First-principles data

Calculations on Al3PAs2 (Imm2) with PBE0@PBE yield a calculated band gap of 2.73 eV.
With HSE06, we obtain for the (10-10) surface plane of LaIr2PdAl4 (R-3m) (4.9 Å film) a calculated band gap of 0.00 eV.
With r2SCAN, we obtain for the (111) surface plane of Y2FeGa6 (Fm-3m) (19.8 Å film) a calculated band gap of 0.00 eV.
Calculations on a (110) film of HfPd2Sn (about 9 Å thick, with Ti for the outermost Hf) with HSE06 yield a calculated band gap of 0.00 eV.
With PBEsol+DMFT, we obtain for Ta2VFe (Pm-3m) a calculated band gap of 0.00 eV.
With HISS, we obtain for the (10-11) surface plane of Eu2O2S (P-3m1) (11.9 Å film) (remark: doubtful) a calculated band gap of 1.13 eV.
Calculations on Ba2GeP2 (P2_1/c) with PBEsol yield a calculated band gap of 0.51 eV.
With r2SCAN, we obtain for the (100) surface of BaScSn (P4/nmm) (7.4 Å film) a calculated band gap of 0.00 eV.
With r2SCAN, we obtain for the (001) surface plane of ZrTiGe (I4/mmm) (14.8 Å film) a calculated band gap of 0.00 eV.
Calculations on the (100) surface plane of Ti2TaNi2Al5 (P4/mbm) (8.6 Å film) with r2SCAN yield a calculated band gap of 0.00 eV.
With PBEsol, we obtain for ScAgSe2 (P2_12_12_1) a calculated band gap of 0.56 eV.
With HSE06, we obtain for a slab model of the (001) surface of Rh4Pd (about 14 Å thick ({110} on the underlying cubic axes)) a calculated band gap of 0.00 eV.